Simulation summary

| formula | symmetry | system | theory | remark | result |
|---|---|---|---|---|---|
| NbMo3Se7Te | P1 | Sc substituting for Mo (next to 5 Se and 1 Te), 1 in 6 | rev-vdW-DF2 | - | D(E) averaged from about 0.4 eV below to about 0.4 eV above E_F 0.601 states/eV per atom |
| Au3Sn2Bi2 | C2/m | (110) surface, 8.1 Å film | HISS | - | calculated E_gap 0.00 eV |
| zinc metatitanate (010) surface | P-1, no. 2 | t_film = 9.7 Å | DFT (r2SCAN) | - | ionization potential 7.27 eV |
| Al8PNAs2Bi2Sb2 | Pm, no. 6 | - | PET-OMAD-S (machine-learned potential) | - | mean atomic volume 24.9 Å³/atom |
| CoCrP2 (cobalt chromium phosphide) | P2_1/m, no. 11 | (001) facet, t_film = 17.3 Å | DFT (r2SCAN) | doubtful: the cells may be in different spin or electronic states, so their differences needn't come from the stated change | surface energy σ 2.01 J m⁻² |
| H3SeBr | R3m, no. 160 | - | r2SCAN+D3(BJ) | doubtful: it relaxed to a cell whose proportions differ from the given one's by over 8% | Hill shear modulus 8.12 GPa; Young's modulus (Voigt–Reuss–Hill average) 21.16 GPa; C11 40.21 GPa; C12 16.59 GPa; C13 13.08 GPa; C33 15.85 GPa |
| Nb2MoGe6 (niobium molybdenum germanide) | C222, no. 21 | - | DFT (r2SCAN) | - | D(E) averaged from about 0.2 eV below to about 0.2 eV above E_F 0.308 states/eV per atom |
| dreyerite (BVO) | - | tungsten at the vanadium position, 25% W doping | DFT (r2SCAN) | - | calculated widest DOS gap near the Fermi level E_F 2.691 eV; calculated ε(lowest unoccupied) − ε(highest occupied) 0.000 eV |
| BaTa4O6 (barium tantalum oxide) | P4/mmm, no. 123 | zirconium at the barium position, on 1 of 4 sublattice sites | vdW-DF2 | doubtful: a missing or small moment may come from starting with too little spin, or none | D(E) averaged from about 0.4 eV below to about 0.4 eV above E_F 0.287 states/eV per atom |
| intermetallic V3W | Fm-3m, no. 225 | - | HISS | - | calculated E_gap 0.00 eV |
| Rb9BaCu2Sb4 | P1 | middle pair | DFT (r2SCAN) | doubtful: the moment doesn't fit the electron count, so bands are partly filled on this k-mesh | total magnetic moment per cell 1.053 μ_B; largest local spin magnetic moment μ_spin 0.054 μ_B |
| ordered Zr0.25Ti0.75Pd3 | P-3m1, no. 164 | - | DFT (PBEsol) | - | D(E) averaged from about 0.4 eV below to about 0.4 eV above E_F 0.473 states/eV per atom; Hill shear modulus 96.49 GPa; Young's modulus (Voigt–Reuss–Hill average) 250.1 GPa; highest Γ-point phonon frequency of the simulation cell 244.0 1/cm; mixing enthalpy with respect to P63/mmc TiPd3 and P63/mmc ZrPd3 8.115 meV atom⁻¹; Hill-averaged Poisson ratio 0.296 |
| RaCa2Sb2 (radium calcium antimonide) | P-3m1, no. 164 | tin at the antimony position, on 1 of 12 sublattice sites | DFT (r2SCAN) | - | total magnetic moment per cell 1 μ_B; largest local spin magnetic moment μ_spin 0.368 μ_B |
| intermetallic Pt2Al3 | P-3m1, no. 164 | arsenic at the platinum position, on 1 of 18 sublattice sites | DFT (r2SCAN) | - | D(E) averaged from about 0.4 eV below to about 0.4 eV above E_F 0.218 states/eV per atom |
| K4BeP2 (potassium beryllium phosphide) | R-3m, no. 166 | (11-20) facet, t_film = 5.5 Å | HSEsol | - | ionization potential 2.08 eV |
| Hg3Zn3SeTe5 | Pm, no. 6 | cadmium at the mercury position (site 2 of 3), on 1 of 6 sublattice sites | hybrid DFT (HSE06) | - | ΔE_sub -0.63 eV |
| PtAuGa2 | P-3m1 | Si substituting for Ga, 5.56% Si | hybrid DFT (HSE06) | - | D(E) averaged from about 0.4 eV below to about 0.4 eV above E_F 0.309 states/eV per atom |
| LaSc2In3 | P4/mmm | - | DFT (LDA) | - | D(E) averaged from about 0.2 eV below to about 0.2 eV above E_F 0.678 states/eV per atom |
| NaAlH4 | I41/a | (101) surface, 9.0 Å film | DFT (r2SCAN) | - | electron affinity 0.74 eV |
| RuCuO4 (ruthenium copper oxide) | - | (010) slab, ~9 Å thick ({100} of the parent tetragonal lattice), outermost O replaced by S | DFT (PBEsol) | - | ⟨d_NN⟩ 1.869 Å; vertical distance between the top and bottom atoms 9.542 Å; nearest-neighbour separation between a substitutional atom and the host film 2.174 Å |
| SrAgZnSi2 | I-4m2 | - | MACE-MPA-0 (machine-learned potential) | - | formation energy -0.32 eV/atom |
| Ca4Po3Te | Pm-3m, no. 221 | - | hybrid DFT (HSE06) | - | ρ_calc 5.528 g/cc; ⟨d_NN⟩ 3.251 Å; cell parameter a 6.501 Å; average distance from Po to its 6 nearest neighbors 3.251 Å; average distance from Te to its 6 nearest neighbors 3.251 Å |
| Mn2Fe2Co | R-3m | (10-11) surface, 8.4 Å film | MEAM (force field) | - | surface energy σ 1.98 J m⁻² |
| Ca3SbBr3 | Pm-3m, no. 221 | tin at the antimony position, on 1 of 4 sublattice sites | AM05 | doubtful: the moment doesn't fit the electron count, so bands are partly filled on this k-mesh | total magnetic moment per cell 0.778 μ_B; largest local spin magnetic moment μ_spin 0.337 μ_B |